DFT results

We ran GGA-PBEsol on the (110) facet of CsVCl$_6$ (No. 216) (14.2 Å thin film) and found that its surface formation energy is 0.04 J/m2.
When the (100) surface of NdNiSb2 (P4/nmm) (4.3 Å film) is calculated with PBEsol+SOC, the surface formation energy is 0.88 J/m2.
We ran MACE-MPA-0 (machine-learned potential) on the (10$\bar{1}$1) facet of Ir$_3$Rh$_3$Pt (No. 148) (11.2 Å thin film) and found that its surface formation energy is 2.53 J/m2.
When the (110) facet of WRu$_2$Zn (No. 225) (4.3 Å thin film) is calculated with r²SCAN, the surface formation energy is 2.53 J/m2.
We ran r²SCAN on the (110) facet of Cu$_8$Ge (No. 139) (10.7 Å thin film) and found that its surface formation energy is 1.78 J/m2.
We ran EAM (force field) on the (110) surface of Pt5Al (P4/mmm) (9.8 Å film) and found that its surface formation energy is 1.99 J/m2.
When the (110) facet of Sc$_2$MoMn (No. 99) (8.5 Å thin film) is calculated with HISS (remark: doubtful: it includes the strain energy of another functional's geometry), the surface formation energy is 1.78 J/m2.
When the (110) facet of SrCaAuAl (No. 38) (7.8 Å thin film) is calculated with GGA-PBEsol, the surface formation energy is 0.69 J/m2.
We ran r²SCAN on the (100) facet of YbVO$_4$ (No. 141) (10.5 Å thin film) (remark: doubtful: the reference from which the result counts may be unsound) and found that its surface formation energy is 0.43 J/m2.
We ran HSE12s on the (110) facet of TaW$_2$Mo$_8$ (No. 12) (8.3 Å thin film) (remark: doubtful: it includes the strain energy of another functional's geometry) and found that its surface formation energy is 3.71 J/m2.
When the (10$\bar{1}$0) facet of Sr$_2$NiCu (No. 194) (7.2 Å thin film) is calculated with HSE (remark: doubtful: it includes the strain energy of another functional's geometry), the surface formation energy is 0.72 J/m2.
We ran GGA-PBEsol on the (100) facet of Li$_2$PbGeSe$_4$ (No. 121) (6.8 Å thin film) and found that its surface formation energy is 0.30 J/m2.
When the (110) surface of Cd2SPo (I-42d) (6.7 Å film) is calculated with PET-MAD-S 1.6 (machine-learned potential), the surface formation energy is 0.36 J/m2.
When the (100) facet of Au$_2$Ag$_2$SnBi (No. 107) (8.3 Å thin film) is calculated with r2SCAN+SOC (remark: doubtful: it includes the strain energy of another functional's geometry), the surface formation energy is 0.71 J/m2.
We ran PBEsol+D3 on the (11-20) surface of RbMgSbBr6 (P312) (3.5 Å film) (remark: doubtful: it includes the strain energy of another functional's geometry) and found that its surface formation energy is 0.30 J/m2.
We ran LDA on the (100) surface of Ga5NAs4 (Imm2) (5.8 Å film) (remark: doubtful: it includes the strain energy of another functional's geometry) and found that its surface formation energy is 0.87 J/m2.
We ran SevenNet-0 (machine-learned potential) on the (010) facet of ordered BaSe$_{0.5}$Te$_{0.5}$ (No. 59) (10.2 Å thin film) and found that its surface formation energy is 0.20 J/m2.
We ran r²SCAN on the (11$\bar{2}$0) facet of CaRuGa$_2$ (No. 166) (4.2 Å thin film) and found that its surface formation energy is 1.07 J/m2.
We ran GGA-PBEsol on the (110) facet of Cs$_3$Au$_2$Br (No. 123) (8.9 Å thin film) and found that its surface formation energy is 0.16 J/m2.
We ran HSE on the (10$\bar{1}$1) facet of Sc$_6$BiO$_{12}$ (No. 148) (11.9 Å thin film) (remark: doubtful: it includes the strain energy of another functional's geometry) and found that its surface formation energy is 1.23 J/m2.
When the (100) facet of Nb$_8$In (No. 139) (4.9 Å thin film) is calculated with r²SCAN, the surface formation energy is 2.66 J/m2.
When the (101) facet of AcZnAsO (No. 129) (3.8 Å thin film) is calculated with PET-MAD-S 1.6 (machine-learned potential), the surface formation energy is 0.74 J/m2.
We ran GGA-PBEsol on the (001) facet of AuAg$_3$ (No. 63) (9.4 Å thin film) and found that its surface formation energy is 0.97 J/m2.
We ran HSE on the (110) facet of Ca$_2$CdAsBi (No. 36) (8.6 Å thin film) and found that its surface formation energy is 0.74 J/m2.